Computed values

## monoclinic (P21/c) ZrO2 with Y on 6.25% of the cation sites, Ce on 3.12% of the cation sites and compensating vacancies on 1.56% of the O sites, stress-free, one quasi-random Zr29Y2CeO63 cell
r²SCAN+rVV10 results
effective coordination number of Y: 6.7
average bond distance of Y to its bonded neighbors: 2.268 Å
effective coordination number of Zr: 6.6
average bond distance of Zr to its bonded neighbors: 2.141 Å
effective coordination number of Ce: 5.9
average bond distance of Ce to its bonded neighbors: 2.245 Å

## Hf0.25Zr0.75O2 (polar orthorhombic Pca2₁) doped with Y on 12.5% of the cation sublattice and charge-balanced by vacancies on 3.12% of O sites, cell and ions relaxed to zero stress, single Zr21Hf7Y4O62 SQS cell
r²SCAN+rVV10 results
remark: a more distorted form of the stress-free polar phase is lower
effective coordination number of Y: 6.6
average bond distance of Y to its bonded neighbors: 2.266 Å
effective coordination number of Zr: 6.5
average bond distance of Zr to its bonded neighbors: 2.141 Å
effective coordination number of Hf: 6.6
average bond distance of Hf to its bonded neighbors: 2.128 Å